Simulation summary

AuAgCu$_2$ in P4/mmm by DFT-PBEsol -> (ρλ)_avg over directions 9.070 10⁻¹⁶ Ω m², (ρλ)_ab 8.979 10⁻¹⁶ Ω m², product of resistivity and electron mean free path along the c direction 9.257 10⁻¹⁶ Ω m², Poisson's ratio (Voigt–Reuss–Hill average) 0.376, longitudinal sound speed in the polycrystalline material 4.080 km/s, transverse sound velocity v$_t$ of the polycrystalline aggregate 1.817 km/s
CaYS2 in P4/mmm by DFT-PBEsol -> (ρλ)_avg over directions 16.91 10⁻¹⁶ Ω m², (ρλ)_ab 16.36 10⁻¹⁶ Ω m², product of resistivity and electron mean free path along the c direction 18.12 10⁻¹⁶ Ω m², Poisson's ratio (Voigt–Reuss–Hill average) 0.233, longitudinal sound speed in the polycrystalline material 6.370 km/s, transverse sound velocity v$_t$ of the polycrystalline aggregate 3.760 km/s
HfZrCuZn in P4mm by DFT-PBEsol -> (ρλ)_avg over directions 11.85 10⁻¹⁶ Ω m², (ρλ)_ab 10.97 10⁻¹⁶ Ω m², product of resistivity and electron mean free path along the c direction 14.11 10⁻¹⁶ Ω m², Poisson's ratio (Voigt–Reuss–Hill average) 0.375, longitudinal sound speed in the polycrystalline material 4.216 km/s, transverse sound velocity v$_t$ of the polycrystalline aggregate 1.884 km/s
VMo3 in P4/mmm by DFT-PBEsol -> (ρλ)_avg over directions 7.579 10⁻¹⁶ Ω m², (ρλ)_ab 7.524 10⁻¹⁶ Ω m², product of resistivity and electron mean free path along the c direction 7.689 10⁻¹⁶ Ω m², Poisson's ratio (Voigt–Reuss–Hill average) 0.311, longitudinal sound speed in the polycrystalline material 6.585 km/s, transverse sound velocity v$_t$ of the polycrystalline aggregate 3.451 km/s
HfNiGa in I4mm by DFT-PBEsol -> (ρλ)_avg over directions 8.843 10⁻¹⁶ Ω m², (ρλ)_ab 7.798 10⁻¹⁶ Ω m², product of resistivity and electron mean free path along the c direction 12.08 10⁻¹⁶ Ω m², Poisson's ratio (Voigt–Reuss–Hill average) 0.334, longitudinal sound speed in the polycrystalline material 4.437 km/s, transverse sound velocity v$_t$ of the polycrystalline aggregate 2.216 km/s
Zr2Cu3Si in R-3m, on the lattice of Zr2Rh3Si by DFT (r2SCAN) -> (ρλ)_avg over directions 14.87 10⁻¹⁶ Ω m², (ρλ)_ab 16.75 10⁻¹⁶ Ω m², product of resistivity and electron mean free path along the c direction 12.14 10⁻¹⁶ Ω m²
CaAlYZn in P4mm by DFT-PBEsol -> (ρλ)_avg over directions 19.25 10⁻¹⁶ Ω m², (ρλ)_ab 18.61 10⁻¹⁶ Ω m², product of resistivity and electron mean free path along the c direction 20.64 10⁻¹⁶ Ω m², Poisson's ratio (Voigt–Reuss–Hill average) 0.239, longitudinal sound speed in the polycrystalline material 4.829 km/s, transverse sound velocity v$_t$ of the polycrystalline aggregate 2.827 km/s
MoRuGe in P$\bar{6}$m2 by DFT-PBEsol -> (ρλ)_avg over directions 13.45 10⁻¹⁶ Ω m², (ρλ)_ab 12.67 10⁻¹⁶ Ω m², product of resistivity and electron mean free path along the c direction 15.32 10⁻¹⁶ Ω m², Poisson's ratio (Voigt–Reuss–Hill average) 0.324, longitudinal sound speed in the polycrystalline material 6.121 km/s, transverse sound velocity v$_t$ of the polycrystalline aggregate 3.124 km/s
Rh$_3$Cu$_2$In in P4/mmm, lattice fixed to that of Rh$_3$Zn$_2$In by DFT (r2SCAN) -> (ρλ)_avg over directions 10.72 10⁻¹⁶ Ω m², (ρλ)_ab 9.738 10⁻¹⁶ Ω m², product of resistivity and electron mean free path along the c direction 13.41 10⁻¹⁶ Ω m²
V$_2$IrC in R3m by DFT-PBEsol -> (ρλ)_avg over directions 12.62 10⁻¹⁶ Ω m², (ρλ)_ab 11.19 10⁻¹⁶ Ω m², product of resistivity and electron mean free path along the c direction 16.93 10⁻¹⁶ Ω m², Poisson's ratio (Voigt–Reuss–Hill average) 0.271, longitudinal sound speed in the polycrystalline material 6.698 km/s, transverse sound velocity v$_t$ of the polycrystalline aggregate 3.754 km/s
LaCuZn2 in R3m by DFT-PBEsol -> (ρλ)_avg over directions 13.94 10⁻¹⁶ Ω m², (ρλ)_ab 12.20 10⁻¹⁶ Ω m², product of resistivity and electron mean free path along the c direction 19.46 10⁻¹⁶ Ω m², Poisson's ratio (Voigt–Reuss–Hill average) 0.346, longitudinal sound speed in the polycrystalline material 3.864 km/s, transverse sound velocity v$_t$ of the polycrystalline aggregate 1.875 km/s
BaPtZnIn in R3m by DFT-PBEsol -> (ρλ)_avg over directions 20.95 10⁻¹⁶ Ω m², (ρλ)_ab 17.20 10⁻¹⁶ Ω m², product of resistivity and electron mean free path along the c direction 37.13 10⁻¹⁶ Ω m², Poisson's ratio (Voigt–Reuss–Hill average) 0.353, longitudinal sound speed in the polycrystalline material 3.116 km/s, transverse sound velocity v$_t$ of the polycrystalline aggregate 1.484 km/s